With r2SCAN, we obtain for LiB₄AsS₃ in No. 6 (spin polarisation off) a calculated VBM–CBM gap of 0.88 eV.

Calculations on RbMn₂AsPo in No. 107 (double counting: following, kelvin: 600) with PBEsol+DMFT at 600 K, paramagnetic yield an energy gap from paramagnetic DMFT of 1.0 eV, a largest long-lived local moment along one axis in paramagnetic DMFT of 4.7 μB and a maximum root-mean-square z component of the instantaneous local moment in DMFT of 4.73 μB.

Calculations on La3RuIn in Pm-3m with r2SCAN yield a formation energy of -0.42 eV atom⁻¹.

Calculations on NaFe₁₁O₁₆ in No. 5 with r2SCAN+U yield a formation energy of -1.67 eV atom⁻¹.

Calculations on NaZnSi3 in I4mm with r2SCAN yield a magnetization M of 0.00 μB/atom.

With r2SCAN, we obtain for V₃Co₃Ni₂Pt₄ in No. 119 a formation energy of -0.35 eV atom⁻¹.

Calculations on CsZn₂AlTe₄ in No. 21 with HSE06 yield a calculated direct gap E_g^dir of 2.06 eV.

Calculations on HgS in No. 160 with PBE yield a formation energy of -0.05 eV atom⁻¹. In experiments on HgS (phase not stated), the formation enthalpy is -58.2 kJ/mol (298 K).

With r2SCAN+rVV10, we obtain for LiBaYSe₃ in No. 11 a formation energy of -2.10 eV atom⁻¹.

Calculations on CuRuO2 in R-3m with r2SCAN yield a maximum atomic magnetic moment μ_max of 0.73 μB, a volume magnetization μ_0M of 0.26 T, a modulus of the electron spin polarization P(E_F) of 100 % and an energy gain of the FM state over the most stable alternative spin configuration of 2 meV per magnetic atom.

Calculations on Li₂CoCrO₄ in No. 156 with r2SCAN+U yield a maximum atomic magnetic moment μ_max of 2.38 μB, a volume magnetization μ_0M of 0.00 T and an energy gain of the FM state over the most stable alternative spin configuration of -93 meV per magnetic atom.

Calculations on LiCaAsO₄ in No. 82 with r2SCAN yield a magnetization M of 0.00 μB/atom.

Calculations on LaSbO₃ in No. 14 with r2SCAN+rVV10 yield a ρ of 5.74 g/cm3, a decomposition energy (negative if stable) of 52 meV atom⁻¹ and a cohesive energy of 5.76 eV atom⁻¹.

Calculations on Ba₂CaF₆ in No. 139 with r2SCAN0 yield a calculated direct gap E_g^dir of 9.78 eV, a ρ of 4.54 g/cm3 and a decomposition energy (negative if stable) of 58 meV atom⁻¹.

With PBE, we obtain for Li₆Al₃As in No. 164 a magnetization M of 0.00 μB/atom.

Calculations on TcSBr in No. 119 with r2SCAN+rVV10 yield a volume per atom of 20.6 Å3/atom.